K2ZrTiO6 [Cm, No. 8], +1.6% [100] uniaxial strain, lateral dimensions fixed / GGA-PBEsol / electron effective mass m*: 1.42 mₑ
Y2MnS4 [Fd-3m, No. 227], +3% axial strain in the [001] direction / DFT-LDA / electron effective mass m*: 0.19 mₑ
TiCl2 [Fmm2, No. 42], biaxial ε∥ = +0.5%, (010) plane / rVV10 (remark: doubtful) / electron effective mass m*: 1.24 mₑ
C7H8S [P21] / rMS-RPBEl / electron effective mass m*: 1.82 mₑ
Ca2Zn3S3Te2 [R3m, No. 160] / r²SCAN / electron effective mass m*: 0.25 mₑ
In3GaP4O16 [C2, No. 5] / MS2 / electron effective mass m*: 0.30 mₑ
LaPtSbO6 [P-31c] / GGA-PBEsol / electron effective mass m*: 2.68 mₑ
C16H11ClO [P1, No. 1], +0.75% axial strain in the [010] direction / HISS (remark: doubtful: the cell may not be fully relaxed) / electron effective mass m*: 5.25 mₑ
Na6AsPS8 [Pm, No. 6], +2% axial strain in the [001] direction / r2SCAN+rVV10 (remark: doubtful) / electron effective mass m*: 1.94 mₑ
ZrPtS4 [P2/m, No. 10], biaxial ε∥ = -1%, (100) plane / DFT-LDA / electron effective mass m*: 0.41 mₑ
InF3 [R-3c], -3% biaxial strain in the (0001) plane, other dimensions held / GGA-PBEsol / electron effective mass m*: 0.49 mₑ
C6H8Cl2N2Pd [P2/c, No. 13], biaxial ε∥ = +1%, (010) plane / r2SCAN+rVV10 / electron effective mass m*: 1.71 mₑ
C6H17SbN2O5 [P-1, No. 2], constrained to the C6H17AsN2O5 lattice / rVV10 / electron effective mass m*: 1.28 mₑ
MgCr3VSe8 [R3m, No. 160] / r²SCAN (remark: doubtful: the gap is so narrow that the bands may be inverted) / electron effective mass m*: 1.39 mₑ
LiTiCoSn [F-43m] / DFT-LDA / electron effective mass m*: 4.98 mₑ
YGaO3 [R3c, No. 161] / v2-sregTM / electron effective mass m*: 0.45 mₑ